Mg GB diffusion in fcc Al (along the Σ3(112)[1-10] STGB) by RPBE (remark: the same calculation in r2SCAN missed its lab check) => migration barrier of the pair of substitutional Mg and a vacancy on Al sites (along [1-10]) 0.38 eV, migration barrier of the pair of substitutional Mg and a vacancy on Al sites (along [11-1]) 0.67 eV, migration barrier of the Mg interstitial or interstitialcy (along [11-1]) 0.87 eV
Mg migration along the Ti-terminated Al(111)/TiN(111) coincidence interface, coincidence-site match of 13:12 surface cells, θ = 16.1°, TiN strain -1.7%, -1.7% by RPBE (remark: the same calculation in r2SCAN missed its lab check; an idealized interface) => migration barrier of the pair of substitutional Mg and a vacancy on Al sites (along [-101]) 0.63 eV, migration barrier of the pair of substitutional Mg and a vacancy on Al sites (along [1-21]) 0.63 eV